- RuF5 adsorbed on Al-terminated RuAl(100) precovered with 2.8 CH3CH(CH2)CH3 per nm², 1.07 nm² cell: rev-vdW-DF2 (remark: this method missed its lab check on clean surfaces; it may split as it lands) adsorbate binding energy (negative = attractive) -8.53 eV, change in E_ads with respect to the pristine surface (positive = less strongly bound) 0.39 eV
- hydroxylated (001) face of monoclinic-phase HfO2 bearing 7.6 bridging OH groups per square nanometer, C atom (in C8H25N4Sn; bonded to 3 H and N; one of 8 alike) of reacted Sn(NMe2)4 (turned into C8H25N4Sn (with H from the slab, on Hf and O)), surface coverage 0.95 nm⁻²: r2SCAN on r2SCAN+rVV10 geometries (remark: other products may be lower) atoms-in-molecules (AIM) charge on C in the ground state 0.40 e, q_Bader(C) with the core hole (hole charge included) -0.73 e, Bader electrons gained by the adsorbate upon core-hole creation (overestimates the charge transfer) 0.15, full span of initial-state C 1s XPS shifts within the set of like atoms (highest − lowest) 1.02 eV
- amorphous In-Zn mixed oxide with a molar In-to-Zn ratio of 5:1, O atom (bonded to 1 In and 3 Zn; 3.23 Å from the defect) at an O vacancy (charge 0; the missing O was bonded to 1 In and 2 Zn; nearest metals Zn at 1.6 Å, Zn at 1.6 Å, In at 1.8 Å, In at 3.1 Å and In at 3.6 Å): HSE06 on r2SCAN geometries (remark: such values missed their lab check; a learned potential made the glass) ¹⁷O C_Q 3.11 MHz
- gaseous SnCl4, name: tin tetrachloride: binary-encounter-Bethe (BEB) theory on G0W0 levels//ωB97X-D3(BJ) (remark: not checked against measurements) total ionization cross section at an incident electron energy of 200 eV 11.9 Å², total ionization cross section at an incident electron energy of 500 eV 6.73 Å², total ionization cross section at an incident electron energy of 1000 eV 4.02 Å²